compound & space group & system & method & remark & result \\
\hline
α-quartz SiO2 & P3221 & N on O's site next to interstitial F, charge -1, spin 1/2, about C1 symmetry & r2SCAN on HSE06 geometries & - & net spin on all the F atoms 0.09 electrons; net spin on all the N atoms 0.84 electrons; net spin on all the O atoms 0.06 electrons; net spin on all the Si atoms 0.01 electrons \\
wurtzite GaN & P63mc & O on N's site next to interstitial F, charge +1, spin 1/2, about C1 symmetry & r2SCAN on HSE06 geometries & this charge is never the stable one & net spin on all the F atoms 0.06 electrons; net spin on all the Ga atoms -0.01 electrons; net spin on all the N atoms 0.95 electrons; net spin on all the O atoms 0.00 electrons \\
cubic In$_2$O$_3$ & - & F$_\text{i}$, 0 charge state, S = 1/2, symmetry close to C1 & r2SCAN on HSE06 geometries & - & net spin on all the F atoms 0.09 electrons; net spin on all the In atoms -0.02 electrons; net spin on all the O atoms 0.93 electrons \\